{"formula": "the reaction CH3CH(CH3)NCCH* → CH3C(CH3)NCCH* + H* on Co/Si-terminated CoSi(100)", "xc": "optB88-vdW//rev-vdW-DF2", "remark": "not checked against measurements", "reaction energy (each species adsorbed separately) [eV]": 0.66}
{"formula": "Zr", "sg": "P6₃/mmc, No. 194", "case": "Ruᵢ defect", "xc": "optB86b-vdW on r2SCAN geometries", "remark": "not checked against measurements", "solution energy (against bulk Ru) [eV]": 0.82}
{"formula": "dissociation of Al(N(CH₃)₂)2(Me-amd)* into Al(N(CH₃)₂)2* and Me-amd* on Al/Co-terminated CoAl(110)", "case": "Me-amd: N,N'-dimethylacetamidinate", "xc": "harmonic transition-state theory on optB88-vdW//rev-vdW-DF2", "remark": "the same calculation in rev-vdW-DF2 missed its lab check on barriers; the program warned about an electronic state", "log10 of the forward rate constant in s⁻¹ (200 °C)": 8.7, "log10 of the forward rate constant in s⁻¹ (300 °C)": 9.4, "log10 of the forward rate constant in s⁻¹ (400 °C)": 9.9, "log10 of the backward rate constant in s⁻¹ (300 °C, per site at unit coverages)": 4.8, "log10 of the reaction probability per collision from the gas (300 °C)": 0.0}
{"formula": "WF₄ adsorbate on the silicon-terminated (112) face of tetragonal-phase WSi₂", "xc": "RPBE//rev-vdW-DF2", "remark": "the same calculation in rev-vdW-DF2 missed its lab check; some starts fell apart, so it may be short-lived", "adsorption energy (negative if bound) [eV]": -1.76, "formation energy (against W(s), HF(g) and H2(g)) [eV]": -1.55}
{"formula": "gaseous SiMe2(nBu)", "case": "name: butyldimethylsilicon", "xc": "binary-encounter-Bethe (BEB) theory on Hartree-Fock orbitals with an ωB97M-V threshold", "remark": "not checked against measurements", "peak total electron-impact ionization cross section [Å²]": 20.1, "electron energy at the peak of the ionization cross section [eV]": 70}
{"formula": "gaseous SeF3", "case": "name: selenium trifluoride", "xc": "ωB97M-V//ωB97X-D3(BJ)", "Se 4p share of the extra electron's orbital in the relaxed anion [%]": 77, "F 2p share of the extra electron's orbital in the relaxed anion [%]": 22, "root-mean-square radius of the extra electron's orbital in the relaxed anion [Å]": 1.5}
{"formula": "Rh", "sg": "Fm-3m", "case": "randomly placed P atoms on Rh sites, 12.0 per 100 lattice sites", "xc": "DFT-PBEsol", "remark": "many defects may have changed form on relaxing", "root-mean-square displacement of the atoms from their lattice sites [Å]": 0.28, "largest principal strain against the perfect crystal at equal volume (in any cell, uncertain by up to 2 points) [%]": 1.4}
{"formula": "BH₂Cl* → BHCl* + H* on Cu(111)", "xc": "rev-vdW-DF2", "remark": "this method missed its lab check", "activation barrier from the adsorbed reactant [eV]": 0.56, "energy of the transition state relative to the gas-phase reactant [eV]": -0.45}
{"formula": "near-interface Ga dangling bond with three N back-bonds at SiO₂ on both polar faces of GaN", "case": "0.7 Å into the GaN from interface 1, the Ga face, (0001), of GaN against SiO2, total charge 0, reaction: among the atoms of Ga• + HF, a step that breaks N-Ga, Ga-F and O-H and forms Ga-H, Ga-F and Ga-O", "xc": "DFT-r2SCAN", "remark": "one path at one site in one model; a more direct path may be much lower; more than one step, with one saddle converged; not checked against measurements", "energy of the transition state relative to the neutral dangling bond alone and HF in the gas [eV]": 0.45}
{"formula": "Mo", "sg": "Im3̄m, No. 229", "xc": "PBEsol on rescaled r2SCAN geometries", "remark": "not checked against measurements", "bulk ballistic conductance per area at 300 K (along [011]) [×10¹⁵ S/m²]": 1.23}
{"formula": "amorphous InGaZnO₄ generated with a cooling rate of 3 K/ps", "case": "O atom (bonded to 1 In, 1 Ga and 1 Zn; 3.91 Å from the defect) (the higher in coupling of 2 such) at an O vacancy (charge +2; the missing O was bonded to 2 In and 1 Zn; nearest metals In at 2.2 Å, Zn at 2.5 Å, Ga at 2.9 Å, In at 3.4 Å and Zn at 3.5 Å)", "xc": "DFT-r2SCAN", "remark": "such values missed their lab check; a learned potential made the glass", "quadrupole coupling C_Q of ¹⁷O [MHz]": 4.96, "field-gradient asymmetry η": 0.34}
{"formula": "S-site Mn in free-standing 2H-WS₂ single layer", "xc": "r2SCAN+rVV10+SOC", "remark": "such values missed their lab check", "transition level above valence band (+1/0) [eV]": -0.16, "transition level below conduction band (+1/0) [eV]": 1.87, "transition level relative to the vacuum level (+1/0) [eV]": -5.88, "transition level above valence band (0/-1) [eV]": 1.79, "transition level below conduction band (0/-1) [eV]": -0.07, "transition level relative to the vacuum level (0/-1) [eV]": -3.94}
{"formula": "Ru_3/Si(100)-p(2×2), clean, asymmetric dimers", "case": "most stable isomer identified, with any surface reaction", "xc": "r2SCAN+rVV10", "remark": "this method missed its lab check; an atom lies within the surface; it reacts with the surface, and a lower structure may well be missing", "binding energy per atom against isolated adatoms (positive if bound) [eV]": 1.46, "energy per atom relative to the bulk metal [eV]": 0.25, "binding energy per atom against free atoms (positive if bound) [eV]": 6.42}
{"formula": "ScNi₂Si₂", "sg": "I4/mmm, No. 139", "case": "J ⟂ [100] within the (001) surface plane, single crystal, Fuchs-Sondheimer-type diffuse surfaces with p = 0", "xc": "r2SCAN + a Boltzmann size-effect model", "remark": "not checked against measurements; its bulk resistivity comes from a calculation that missed its lab check", "thin-film resistivity at 295 K (5 nm thick) [μΩ cm]": 32.6, "thin-film resistivity at 295 K (10 nm thick) [μΩ cm]": 27.0, "thin-film resistivity at 295 K (20 nm thick) [μΩ cm]": 23.9}
{"formula": "perovskite (BaTiO₃)_8 containing 4 substitutional Hf at Ti positions", "case": "disorder modeled by one SQS, zero external stress, Cc space group, a ≤ b ≤ c in pseudocubic notation", "xc": "DFT (LDA)", "remark": "not checked against measurements; includes local shifts around the defects", "mean polar displacement of Ti along a [Å]": 0.064, "mean polar displacement of Ti along b [Å]": 0.078, "mean polar displacement of Ti along c [Å]": 0.078}
{"formula": "a-Si₃N₄ with 4.3 NH₂/nm² and 4.3 NH/nm²", "case": "reaction [C4H11O3Si]* + Mo(CO)6 → [C4H11O3Si]Mo(CO)5* + CO at a full inhibitor layer of butyltrihydroxysilane (bound by Si(nBu)(OH)3 + NH2* → SiC4H11O3* + NH3; 3.4 per nm²), in-plane cell area 1.16 nm², pressure of the gas 10 Pa", "xc": "transition-state theory on ωB97M-V//r2SCAN+rVV10", "remark": "not checked against measurements; from a constrained structure, not a true saddle; its edge-sharing tetrahedra may be unusually reactive; one patch of a glass that a learned potential made; the slab has a lower form; with estimated vibrations", "Arrhenius activation energy of the reaction from the adsorbed state (250 °C) [eV]": 1.58, "log10 of the rate constant of the reaction from the adsorbed state in s⁻¹ (250 °C)": -3.0, "log10 of the reaction probability per collision (250 °C)": -15.1}
{"formula": "CH₃CHCH₂_ads on ruthenium (0001)", "xc": "rev-vdW-DF2", "remark": "this method missed its lab check on binding energies", "harmonic free energy of adsorption at 10 Pa (200 °C) [eV]": -0.19, "harmonic free energy of adsorption at 10 Pa (300 °C) [eV]": 0.08, "harmonic free energy of adsorption at 10 Pa (400 °C) [eV]": 0.34}
{"formula": "acetic acid adsorbed on Ir(111), with a quarter layer of O in fcc hollows (2×2)", "case": "coverage 0.98 per nm², intact", "xc": "r2SCAN+rVV10", "remark": "at best metastable, as a reacted form is lower in r2SCAN+rVV10", "net Bader charge on the adsorbate [e]": 0.10, "work function change on adsorption [eV]": -1.03}
{"formula": "gold adatom on a free-standing trigonal-prismatic (2H) WSe₂ monolayer", "xc": "DFT-HSE06", "remark": "such sites, shapes and spins missed their lab check", "net spin moment (charge +1) [μB]": 0.0, "distance from the Au atom to its nearest neighbour, Se (charge +1) [Å]": 2.72, "height of the Au atom above the sheet's outer atomic plane (charge +1) [Å]": 1.96, "Bader charge of the Au atom (charge +1) [e]": 0.25, "net spin moment (charge 0) [μB]": 1, "distance from the Au atom to its nearest neighbour, Se (charge 0) [Å]": 2.61}
{"formula": "bare W(110)", "case": "reaction [C5H4N]* + HfCp2Me2 → Me* + [C5H4N]Hf(C5H5)2Me* (HfCp2Me2 = bis(cyclopentadienyl)dimethylhafnium) at a full inhibitor layer of pyridine (bound by pyridine → C5H4N* + ½ H2; 4.7 per nm²), less one molecule per cell,, 1.48 nm² cell, gas at 10 Pa", "xc": "transition-state theory on r2SCAN+rVV10", "remark": "not checked against measurements; from a constrained structure, not a true saddle; the product can fall back, so it assumes a further step that takes 1 s; with estimated vibrations", "log10 of the net rate per site in s⁻¹, ignoring competing reactions (150 °C)": -9.4, "log10 of the net rate per site in s⁻¹, ignoring competing reactions (250 °C)": -9.3, "log10 of the net rate per site in s⁻¹, ignoring competing reactions (350 °C)": -10.4}
{"formula": "SiCl-precovered (5.4 nm⁻²), Si-terminated CoSi₂(111) with adsorbed NH", "case": "surface cell area 1.12 nm²", "xc": "rev-vdW-DF2", "remark": "this method missed its lab check on clean surfaces", "formation energy (against NH3(g) and H2(g)) [eV]": 0.40, "change in adsorption energy from the clean surface (positive if weaker) [eV]": 0.11}
{"formula": "loss of N(CH₃)₂ from surface-bound AlH(N(CH₃)₂), giving AlH* + N(CH₃)₂*, on Al/Ir-terminated IrAl(110)", "xc": "harmonic transition-state theory on optB88-vdW//rev-vdW-DF2", "remark": "the same calculation in rev-vdW-DF2 missed its lab check on barriers; the barrier may be far too high, as the path may not begin at the reactant's lowest pose", "log10 of the backward rate constant in s⁻¹ (300 °C, per site at unit coverages)": 10.2}
{"formula": "Σ99 (771)[1-10] symmetric tilt grain boundary in fcc Au", "xc": "DFT-r2SCAN", "remark": "a lower structure may exist; may depend on the cell's size", "shortest Au-Au distance [Å]": 2.69}
{"formula": "HCOOH adsorbed on amorphous SiO2 with 2.1 OSiMe3 and 2.1 OH per nm²", "case": "coverage 0.69 per nm², reacted: C2H5O2 (with CH3 from the surface, on Si)", "xc": "r2SCAN+rVV10", "remark": "not checked against measurements; one small patch, and a learned potential made the glass; the surface is metastable, as it has a lower form; other products may be lower", "reactive adsorption energy from the gas (negative if exothermic) [eV]": -1.32}